compound & symmetry & method & V/N [Å³ per atom] \\
\hline
Sc3Ru3BP2 & P-62m & SevenNet-0 (machine-learned potential) & 14.1 \\
AuLaO & P4/nmm, #129 & DFT (PBEsol) & 19.9 \\